DFT results

Ni-Al compound NiAl (No. 221), free-standing 1.21 nm thick (110) film, 6 atomic layers thick, top surface covered by an ordered nitrogen overlayer at 8.6 atoms nm⁻², T = 300 K, current ∥ [001], from atomic-sphere projections
functional: r2SCAN
remark: the adsorbed layer is unstable against desorbing as molecules
fraction of the ballistic conductance carried by the adsorbed N atoms: 5.6 %
relative contribution of atomic layer 1 from the top (aluminum and nickel) to the ballistic conductance: 16.1 %
relative contribution of atomic layer 2 from the top (aluminum and nickel) to the ballistic conductance: 14.5 %
relative contribution of atomic layer 3 from the top (aluminum and nickel) to the ballistic conductance: 14.6 %
relative contribution of atomic layer 4 from the top (aluminum and nickel) to the ballistic conductance: 15.4 %
relative contribution of atomic layer 5 from the top (aluminum and nickel) to the ballistic conductance: 16.4 %

CoSi$_2$ (cobalt silicide) (No. 225), free-standing 1.23 nm thick (111) film, 12 atomic planes, both surfaces ending in Si 0.77 Å above the adjacent Co plane as cut, ordered Cl overlayer adsorbed on the upper surface at 8.2 atoms nm⁻², current in the [10$\bar{1}$] direction at 300 K, from atomic-sphere projections
functional: r2SCAN
layer-resolved ballistic conductance fraction (layer 6 from the top, Si plane): 2.2 %
layer-resolved ballistic conductance fraction (layer 7 from the top, Si plane): 2.4 %
layer-resolved ballistic conductance fraction (layer 8 from the top, Co plane): 17.7 %
layer-resolved ballistic conductance fraction (layer 9 from the top, Si plane): 2.9 %
layer-resolved ballistic conductance fraction (layer 10 from the top, Si plane): 2.9 %
layer-resolved ballistic conductance fraction (layer 11 from the top, Co plane): 27.2 %

MoSi$_2$ (molybdenum silicide) (No. 139), free-standing 1.81 nm thick (110) film, 8 atomic layers thick, top surface covered by an ordered hydrogen overlayer at 5.6 atoms nm⁻², T = 300 K, current ∥ [1$\bar{1}$$\bar{1}$], from atomic-sphere projections
functional: r2SCAN
fraction of the ballistic conductance carried by the adsorbed H atoms: 0.2 %
relative contribution of atomic layer 1 from the top (molybdenum and silicon) to the ballistic conductance: 41.5 %
relative contribution of atomic layer 2 from the top (molybdenum and silicon) to the ballistic conductance: 3.7 %
relative contribution of atomic layer 3 from the top (molybdenum and silicon) to the ballistic conductance: 3.3 %
relative contribution of atomic layer 4 from the top (molybdenum and silicon) to the ballistic conductance: 3.7 %
relative contribution of atomic layer 5 from the top (molybdenum and silicon) to the ballistic conductance: 4.0 %

Mo-Al compound Mo$_3$Al (No. 223), free-standing 0.75 nm thick (111) film, 11 atomic layers, Al-terminated on both sides, T = 300 K, transport along [10$\bar{1}$], projected onto atomic spheres
functional: r2SCAN
remark: very sensitive to the Fermi level
layer-resolved ballistic conductance fraction (layer 1 from the top, Al plane): 1.1 %
layer-resolved ballistic conductance fraction (layer 2 from the top, Mo plane): 26.1 %
layer-resolved ballistic conductance fraction (layer 3 from the top, Al plane): 0.6 %
layer-resolved ballistic conductance fraction (layer 4 from the top, Mo plane): 13.3 %
layer-resolved ballistic conductance fraction (layer 5 from the top, Al plane): 0.2 %
layer-resolved ballistic conductance fraction (layer 6 from the top, Mo plane): 18.7 %

Cu-Al compound CuAl$_2$ (No. 140), free-standing 1.48 nm diameter [110] nanowire, 102 atoms per unit cell, composition Al$_{68}$Cu$_{34}$, T = 300 K, transport along the wire axis, projected onto atomic spheres
functional: r2SCAN
remark: the k-mesh may miscount a channel
ballistic conductance projected onto the under-coordinated atoms, normalised to the total: 55.0 %

TaN (tantalum nitride) (No. 187), free-standing 0.72 nm thick (0001) film, 5 atomic layers thick, Ta-terminated top and bottom, top side covered with 6.7 ordered Cl adatoms per nm², current in the [11$\bar{2}$0] direction at 300 K, site-projected within atomic spheres
functional: r2SCAN
remark: a slightly lower magnetic state may exist; the adsorbed atoms are so close that they probably repel and overlap
fraction of the ballistic conductance carried by the adsorbed Cl atoms: 0.4 %
layer-resolved ballistic conductance fraction (layer 1 from the top, Ta plane): 12.2 %
layer-resolved ballistic conductance fraction (layer 2 from the top, N plane): 1.1 %
layer-resolved ballistic conductance fraction (layer 3 from the top, Ta plane): 7.9 %
layer-resolved ballistic conductance fraction (layer 4 from the top, N plane): 3.3 %
layer-resolved ballistic conductance fraction (layer 5 from the top, Ta plane): 75.1 %

NiSi$_2$ (nickel silicide) (No. 225), free-standing 4.97 nm thick (111) film, 48 atomic planes, both surfaces ending in Si 0.78 Å above the adjacent Ni plane as cut, current in the [10$\bar{1}$] direction at 300 K, from atomic-sphere projections
functional: r2SCAN
layer-resolved ballistic conductance fraction (layer 13 from the top, Si plane): 1.1 %
layer-resolved ballistic conductance fraction (layer 14 from the top, Ni plane): 3.9 %
layer-resolved ballistic conductance fraction (layer 15 from the top, Si plane): 1.1 %
layer-resolved ballistic conductance fraction (layer 16 from the top, Si plane): 1.1 %
layer-resolved ballistic conductance fraction (layer 17 from the top, Ni plane): 4.0 %
layer-resolved ballistic conductance fraction (layer 18 from the top, Si plane): 1.1 %

Ir (No. 225), free-standing 1.35 nm thick (100) film, 7 monolayers, 300 K, transport along [011], projected onto atomic spheres
functional: r2SCAN
layer-resolved ballistic conductance fraction (layer 1 from the top): 17.3 %
layer-resolved ballistic conductance fraction (layer 2 from the top): 13.2 %
layer-resolved ballistic conductance fraction (layer 3 from the top): 12.2 %
layer-resolved ballistic conductance fraction (layer 4 from the top): 14.5 %

TiSi2 (Fddd), free-standing 1.7 nm thick (001) film, with a the shortest axis and c the longest, 8 atomic layers, with 5.1 F atoms/nm² adsorbed in an ordered layer on the top face, 300 K, current along [1-10], by projection on atomic spheres
functional: r2SCAN
fraction of the ballistic conductance carried by the adsorbed F atoms: 0.7 %
relative contribution of atomic layer 1 from the top (titanium and silicon) to the ballistic conductance: 10.6 %
relative contribution of atomic layer 2 from the top (titanium and silicon) to the ballistic conductance: 12.1 %
relative contribution of atomic layer 3 from the top (titanium and silicon) to the ballistic conductance: 11.7 %
relative contribution of atomic layer 4 from the top (titanium and silicon) to the ballistic conductance: 11.3 %
relative contribution of atomic layer 5 from the top (titanium and silicon) to the ballistic conductance: 11.8 %

Al (No. 225), free-standing 2.96 nm thick (110) film, 21 monolayers, 300 K, transport along [1$\bar{1}$0], projected onto atomic spheres
functional: r2SCAN
layer-resolved ballistic conductance fraction (layer 1 from the top): 5.3 %
layer-resolved ballistic conductance fraction (layer 2 from the top): 4.8 %
layer-resolved ballistic conductance fraction (layer 3 from the top): 4.6 %
layer-resolved ballistic conductance fraction (layer 4 from the top): 4.7 %
layer-resolved ballistic conductance fraction (layer 5 from the top): 4.8 %
layer-resolved ballistic conductance fraction (layer 6 from the top): 4.6 %

Os (No. 194), free-standing 1.9 nm thick (10-10) film, 16-atomic-layer slab, both surfaces Os-terminated and cut 0.79 Å above the next layer, T = 300 K, transport along [1$\bar{2}$10], projected onto atomic spheres
functional: r2SCAN
remark: magnetic here, unlike the bulk, perhaps spuriously; functionals differ widely on its moments
layer-resolved ballistic conductance fraction (layer 7 from the top): 5.3 %
layer-resolved ballistic conductance fraction (layer 8 from the top): 4.8 %

NiSi (nickel silicide) (No. 62), free-standing 0.77 nm thick (100) film, 12 atomic planes, both surfaces ending in Si 0.87 Å above the adjacent Ni plane as cut, ordered Cl overlayer adsorbed on the upper surface at 5.4 atoms nm⁻², current in the [010] direction at 300 K, from atomic-sphere projections
functional: r2SCAN
layer-resolved ballistic conductance fraction (layer 12 from the top, Si plane): 4.3 %

Al3Sc (Pm-3m), free-standing 1.89 nm thick (111) film, 8 atomic layers, 300 K, current along [10-1], by projection on atomic spheres
functional: r2SCAN
relative contribution of atomic layer 1 from the top (aluminum and scandium) to the ballistic conductance: 15.4 %
relative contribution of atomic layer 2 from the top (aluminum and scandium) to the ballistic conductance: 13.5 %
relative contribution of atomic layer 3 from the top (aluminum and scandium) to the ballistic conductance: 10.2 %
relative contribution of atomic layer 4 from the top (aluminum and scandium) to the ballistic conductance: 10.9 %

W (Im-3m), free-standing 0.86 nm diameter [111] nanowire, 10 atoms per repeat, 300 K, current along the wire, by projection on atomic spheres
functional: r2SCAN
ballistic conductance projected onto the under-coordinated atoms, normalised to the total: 93.0 %

Ru-Al compound RuAl (No. 221), free-standing 0.63 nm thick (110) film, 3 monolayers, 300 K, transport along [001], projected onto atomic spheres
functional: r2SCAN
relative contribution of atomic layer 1 from the top (aluminum and ruthenium) to the ballistic conductance: 33.4 %
relative contribution of atomic layer 2 from the top (aluminum and ruthenium) to the ballistic conductance: 33.2 %

Rh (No. 225), free-standing 2.28 nm thick (100) film, 12 monolayers, 300 K, transport along [011], projected onto atomic spheres
functional: r2SCAN
layer-resolved ballistic conductance fraction (layer 1 from the top): 9.5 %
layer-resolved ballistic conductance fraction (layer 2 from the top): 8.7 %
layer-resolved ballistic conductance fraction (layer 3 from the top): 7.4 %
layer-resolved ballistic conductance fraction (layer 4 from the top): 8.3 %
layer-resolved ballistic conductance fraction (layer 5 from the top): 8.3 %
layer-resolved ballistic conductance fraction (layer 6 from the top): 7.8 %

Ru (No. 194), free-standing 0.64 nm thick (0001) film, 3 monolayers, 300 K, transport along [11$\bar{2}$0], projected onto atomic spheres
functional: r2SCAN
layer-resolved ballistic conductance fraction (layer 1 from the top): 38.1 %
layer-resolved ballistic conductance fraction (layer 2 from the top): 23.9 %

NbAs (niobium arsenide) (No. 109), free-standing 1.77 nm thick (001) film, asymmetric slab of 12 atomic layers, Nb-terminated top surface with an ordered H adlayer at 8.3 atoms/nm², T = 300 K, transport along the lower-conductance in-plane <100> direction, projected onto atomic spheres
functional: r2SCAN
remark: magnetic here, unlike the bulk, perhaps spuriously; functionals differ widely on its moments
fraction of the ballistic conductance carried by the adsorbed H atoms: 0.1 %
layer-resolved ballistic conductance fraction (layer 1 from the top, Nb plane): 22.9 %
layer-resolved ballistic conductance fraction (layer 2 from the top, As plane): 1.7 %
layer-resolved ballistic conductance fraction (layer 3 from the top, Nb plane): 11.7 %
layer-resolved ballistic conductance fraction (layer 4 from the top, As plane): 1.3 %
layer-resolved ballistic conductance fraction (layer 5 from the top, Nb plane): 8.6 %

Mo (No. 229), free-standing 1.73 nm thick (100) film, 11 monolayers, 300 K, transport along [001], projected onto atomic spheres
functional: r2SCAN
layer-resolved ballistic conductance fraction (layer 1 from the top): 20.7 %
layer-resolved ballistic conductance fraction (layer 2 from the top): 4.7 %
layer-resolved ballistic conductance fraction (layer 3 from the top): 8.9 %
layer-resolved ballistic conductance fraction (layer 4 from the top): 5.2 %
layer-resolved ballistic conductance fraction (layer 5 from the top): 7.9 %
layer-resolved ballistic conductance fraction (layer 6 from the top): 5.2 %

MoP (molybdenum phosphide) (No. 187), free-standing 3.98 nm thick (0001) film, 25 atomic layers, Mo-terminated on both sides, T = 300 K, transport along [11$\bar{2}$0], projected onto atomic spheres
functional: r2SCAN
layer-resolved ballistic conductance fraction (layer 7 from the top, Mo plane): 6.5 %
layer-resolved ballistic conductance fraction (layer 8 from the top, P plane): 0.4 %
layer-resolved ballistic conductance fraction (layer 9 from the top, Mo plane): 6.5 %
layer-resolved ballistic conductance fraction (layer 10 from the top, P plane): 0.4 %
layer-resolved ballistic conductance fraction (layer 11 from the top, Mo plane): 6.5 %
layer-resolved ballistic conductance fraction (layer 12 from the top, P plane): 0.3 %

Co-Al compound CoAl (No. 221), free-standing 1.27 nm thick (100) film, 9 atomic layers, Al-terminated on both sides, T = 300 K, transport along [010], projected onto atomic spheres
functional: PBEsol
layer-resolved ballistic conductance fraction (layer 1 from the top, Al plane): 3.0 %
layer-resolved ballistic conductance fraction (layer 2 from the top, Co plane): 27.0 %
layer-resolved ballistic conductance fraction (layer 3 from the top, Al plane): 1.1 %
layer-resolved ballistic conductance fraction (layer 4 from the top, Co plane): 18.5 %
layer-resolved ballistic conductance fraction (layer 5 from the top, Al plane): 0.8 %

WSi$_2$ (tungsten silicide) (No. 139), free-standing 1.95 nm thick (001) film, 15 atomic planes, both surfaces ending in Si 1.29 Å above the adjacent W plane as cut, current in the [010] direction at 300 K, from atomic-sphere projections
functional: r2SCAN
layer-resolved ballistic conductance fraction (layer 1 from the top, Si plane): 7.5 %
layer-resolved ballistic conductance fraction (layer 2 from the top, W plane): 23.2 %
layer-resolved ballistic conductance fraction (layer 3 from the top, Si plane): 0.7 %
layer-resolved ballistic conductance fraction (layer 4 from the top, Si plane): 1.4 %
layer-resolved ballistic conductance fraction (layer 5 from the top, W plane): 10.7 %
layer-resolved ballistic conductance fraction (layer 6 from the top, Si plane): 0.9 %

Cu (No. 225), free-standing 3.1 nm thick (111) film, 15 atomic layers thick, top surface covered by an ordered fluorine overlayer at 9 atoms nm⁻², T = 300 K, current ∥ [10$\bar{1}$], from atomic-sphere projections
functional: r2SCAN
fraction of the ballistic conductance carried by the adsorbed F atoms: 0.8 %
layer-resolved ballistic conductance fraction (layer 1 from the top): 5.7 %
layer-resolved ballistic conductance fraction (layer 2 from the top): 6.3 %
layer-resolved ballistic conductance fraction (layer 3 from the top): 6.6 %
layer-resolved ballistic conductance fraction (layer 4 from the top): 6.7 %
layer-resolved ballistic conductance fraction (layer 5 from the top): 6.7 %